* monoclinic HfO2 in P21/c, interstitial Ta, net spin 0 μB at charge +3 and 1 μB at charge +2: DD-r2SCAN (remark: the spin is unsure; a lower electronic state was found; such barriers missed their lab check, and real ones can be far lower) E$_{b}$,n (classical, CC diagram, q = +3 before capture) 1.05 eV, Marcus barrier for conduction-band electron capture by the +3 charge state 0.80 eV